Computed values

When Rh(111): NCCN* → 2 CN* is calculated with harmonic transition-state theory on RPBE//rev-vdW-DF2, the log10 of the forward rate constant in s⁻¹ at 200 °C is 2.3, the log10 of the forward rate constant in s⁻¹ at 300 °C is 4.1, the log10 of the forward rate constant in s⁻¹ at 400 °C is 5.4 and the log10(k_rev/s⁻¹) at 300 °C, per site at unit coverages is 0.5.

We ran ωB97X-D3(BJ) on gaseous Ru(SiH2Cl)(C6H6)Cl and found that its dipole moment is 6.55 D.

When HfCl4 adsorbed on a full inhibitor layer of butylphosphonic acid (bound by BuPO3H2 + OH* → PC4H10O3* + H2O; 3.4 per nm²), less one molecule per cell, on amorphous TiO2 with 4.1×10¹⁴ OH/cm² (1.46 nm² supercell, gas pressure 10 Pa) is calculated with transition-state theory on r²SCAN+rVV10 (remark: not checked against measurements; a better pose may have been missed; one patch of a glass that a learned potential made; the reference layer relaxed to a lower form; with estimated vibrations), the log10 θeq of the intact molecule at 250 °C, neglecting reactions is -0.4.

When the reaction Hf(CH3)* + 3 F* → Hf vacancy + HfF3(CH3)(g) at a top Hf atom (originally bonded to already come out onto the surface, 6.3 Å from its site, and has 6 F) on F-terminated m-HfO2(-111) (18.3 F nm⁻²) (1.31 nm² supercell with the surface rebuilt) is calculated with HSE06-D3(BJ)//r²SCAN+rVV10 (remark: not checked against measurements; the surface has many rebuilt forms, and lower ones may exist; the surface is metastable, as it has a lower form), the energy required for desorption of the etch product is 2.54 eV.

When the P21/c monoclinic phase of Hf0.5Zr0.5O2 with Ba dopants at 3.12% of cation sites and charge-neutralizing O vacancies at 1.56% of sites (lattice-matched to the polar phase's (001) plane under +3% biaxial strain, own minimum-energy orientation, cation disorder from a single Zr16Hf15BaO63 SQS) is calculated with LDA (remark: not checked against measurements), the shortest lattice parameter of the pseudocubic cell is 5.062 Å, the pseudocubic lattice parameter bpc, with apc ≤ bpc ≤ cpc is 5.149 Å and the largest pseudocubic lattice parameter is 5.374 Å.

We ran CCSD(T)//PBE0-D3(BJ) on the gas-phase reaction Co2(CO)8 → 2 Co(CO)4 (remark: not checked against measurements; a large T1 diagnostic; the dimer is a loose pair) and found that its ΔH_diss at 298 K is 122.2 kJ/mol.

We ran rev-vdW-DF2 on atomic Co adsorbed on Co/Si-terminated CoSi(100) and found that its adsorbate net charge from Bader charge analysis is -0.26 e, its adsorption-induced work function shift Δφ for a surface area of 1.17 nm² per adsorbate is -0.14 eV and its highest harmonic wavenumber of the adsorbate is 231 cm⁻¹.

We ran RPBE//rev-vdW-DF2 on the detachment of a ligand from Ru(acac)3* to form Ru(acac)2* and acac* on the (10-11) facet of ruthenium (acac: acetylacetonate) and found that its ETS − E(gas-phase reactant) is -0.48 eV.

We ran rev-vdW-DF2 on an ordered monolayer of the phosphonic acid C6H7O3P (R-PO(OH)2 → RPO3* + H2, R = phenyl) on bare Cu(100) substrate (molecular coverage 3.94 nm⁻², 2 per periodic cell) (remark: this kind of calculation missed its lab check; such changes were mostly too negative) and found that its work-function modification Δϕ due to the coating is -0.25 eV.

When an O atom (bonded to 1 In and 3 Zn; 2.94 Å from the defect) at an O vacancy holding one H (charge +1; as H on metal; the missing O was bonded to 3 In and 1 Zn; nearest metals Zn at 2.1 Å, In at 2.1 Å, In at 2.6 Å, In at 3.1 Å and In at 3.2 Å) in amorphous In-Zn-O with In:Zn = 1:2 is calculated with r²SCAN (remark: such values missed their lab check; a learned potential made the glass), the ¹⁷O quadrupolar coupling constant C_Q is 1.00 MHz and the EFG asymmetry parameter η is 0.89.

We ran vdW-DF2 on H2S on TiN(111) covered by a full layer of O at the positions the next N atoms would take (adsorbed without dissociation, 1.08/nm²) (remark: not checked against measurements; an idealized termination) and found that its adsorption energy E_ads (negative = exothermic) is -0.19 eV.

When the R3m phase of InGaZnO4 with tantalum impurities occupying 6.25% of the indium lattice sites (7.7×10²⁰ per cm³) (Ga and Zn on separate crystal planes, periodically arranged neutral dopants, cell fixed to the undoped r2SCAN one, spin-orbit interaction omitted) is calculated with TASK on r²SCAN geometries (remark: not checked against measurements), the Fermi level position above the CBM (pristine host, same electron density, compensating jellium) is 1.341 eV.

We ran RPBE ΔSCF on r²SCAN+rVV10 geometries on a C atom (bonded to O and 2 C; one of 4 alike) of gaseous bis(hexafluoroacetylacetonato)palladium (Pd(hfac)2) (free molecule) (remark: its lab check passed, but lacked some of these elements) and found that its binding energy Eb of the carbon 1s level with respect to the vacuum level on a scale anchored to one measured peak is 293.38 eV and its C 1s core-level shift with respect to C bound to 4 H atoms in gaseous CH4 is 2.54 eV.

When interstitial cobalt in tetragonal ZrO2 is calculated with DD-RSH-CAM (remark: a lower state may be missing; a further charge may be stable; this method missed its lab check), the minimum stable charge state is -1 e.

We ran RPBE//r²SCAN+rVV10 on the etch step (*O)SiF3 + H2O(g) → *OH + SiF3(OH)(g) (H2O breaking the last Si-O back bond; once the site has reacted with 1 HF) on a-SiO2 surface at a coverage of 4.1 F nm⁻² (Si site, reactant r(Si-F) = 1.56, 1.57, 1.57 Å and r(Si-O) = 1.61 Å, rupture of the 1.61 Å bond, A_cell = 1.45 nm²) (remark: not checked against measurements; one patch of a glass that a learned potential made; one site of one small amorphous model; the surface is metastable, as it has a lower form) and found that its E_ads of the reactant (negative if bound) is 0.05 eV, its reaction energy from separated reactants to separated products is -0.25 eV, its energy of reaction for the most favourable site examined, with reactants and products at infinite separation is -0.27 eV, its E(adsorbed products) − E(separated reactants) is -0.29 eV and its E_des of the gaseous product is 0.04 eV.

We ran LC-ωPBE-D3(BJ)/SMD//B3LYP-D4 on the aqueous cleavage of the Si-O bond of SiH-O at a corner of the cage Si4O6, whose other corners bear H (a cluster model of hydrogen silsesquioxane) by F⁻ (associative pathway, 3 additional explicit waters, etchant concentration 1 mol/L) (remark: this method missed its lab check) and found that its relative Gibbs energy of the pre-reactive complex (25 °C, separated reactants as zero) is 45.1 kJ/mol, its ΔGIM relative to the sum of the isolated reactants (adduct intermediate, T = 25 °C) is 3.4 kJ/mol, its relative free energy of TS2 at 25 °C (Si-O cleavage, separated reactants taken as zero) is 8.9 kJ/mol and its G_rel of the product complex (25 °C, reference: infinitely separated reactants) is -49.1 kJ/mol.

When a Zn atom (with a share of the trapped electrons; neighbours O at 1.98, 1.98 and 1.99 Å; nearest metal In at 2.61 Å; 4.49 Å from the defect) at an O vacancy holding one H (charge -1; as H on metal; the missing O was bonded to 1 In, 1 Ga and 1 Zn; nearest metals Ga at 1.6 Å, In at 2.2 Å, Zn at 2.9 Å, In at 3.3 Å and In at 3.5 Å) in amorphous phase of In-Ga-Zn-O with 5:1:6 cation stoichiometry is calculated with r²SCAN (remark: a learned potential made the glass; it may ionize in a larger cell; metals trap two of the electrons, and in HSE06 such forms are almost never as stable as charge +1), the gain ΔNs in sphere-integrated s-state occupation, referenced to the same atom in the defect-free system is 0.06.

We ran HSE06 on r²SCAN geometries on an O atom (bonded to 1 In, 1 Ga and 1 Zn; to 1 In, 1 Ga and 2 Zn without the defect; 2.55 Å from the defect) at an O vacancy (charge 0; the missing O was bonded to 2 In and 1 Ga; nearest metals In at 1.5 Å, In at 2.0 Å, Ga at 2.9 Å, Ga at 3.2 Å and In at 3.2 Å) in low-density a-InGaZnO4 (ρ = 5.53 g/cm³) (remark: such values missed their lab check; a learned potential made the glass) and found that its ¹⁷O quadrupolar coupling constant C_Q is 5.07 MHz.

We ran HSE06 on a vacancy on the Mo sublattice paired with a neighbouring H adatom in free-standing monolayer 2H-MoSe2 (remark: not checked against measurements) and found that its E_bind (neutral defects, energy released on pairing) is 2.11 eV.

When the reaction CO* → C* + O* on Si-terminated C54-TiSi2(111) is calculated with harmonic transition-state theory on r²SCAN+rVV10//rev-vdW-DF2 (remark: the same calculation in rev-vdW-DF2 missed its lab check on barriers; the surface itself rearranges; a much lower path may exist; only an estimate, as no saddle converged), the log10 of the forward rate constant in s⁻¹ at 200 °C is 1.4, the log10 of the forward rate constant in s⁻¹ at 300 °C is 3.3, the log10 of the forward rate constant in s⁻¹ at 400 °C is 4.5, the log10(k_rev/s⁻¹) at 300 °C, per site at unit coverages is -5.2 and the log10 of the fraction of gas-phase collisions with the surface that lead to reaction at 300 °C is -1.0.

We ran ωB97M-V//ωB97X-D3(BJ) on the gas-phase electron-impact dissociative ionization e + GeHI → GeH⁺ + I + 2e (remark: not checked against measurements) and found that its reaction threshold energy from thermochemistry at 0 K is 10.38 eV.

We ran RPBE//rev-vdW-DF2 on CCCC adsorbed on Al/Co-terminated CoAl(110) (remark: the same calculation in rev-vdW-DF2 missed its lab check) and found that its ΔEf [CH4(g)/H2(g) reference] is 7.73 eV.

When an O atom (bonded to 3 In at 2.04 to 2.10 Å) in amorphous In-Ga-Zn oxide (In:Ga:Zn = 2:1:1) (defect-free, quenched sample 4) is calculated with r²SCAN with semicore states (remark: such values missed their lab check; a learned potential made the glass), the ¹⁷O quadrupolar coupling constant C_Q is 4.24 MHz.

When the P21/c monoclinic phase of Hf0.5Zr0.5O2 with La dopants at 6.25% of cation sites and charge-neutralizing O vacancies at 1.56% of sites (fully relaxed, single Hf15Zr15La2O63 SQS) is calculated with r²SCAN+rVV10, the average dynamical charge of La, Born (transverse) is 4.32 e, the average dynamical charge of Hf, Born (transverse) is 5.16 e, the average dynamical charge of Zr, Born (transverse) is 5.23 e and the average dynamical charge of O, Born (transverse) is -2.61 e.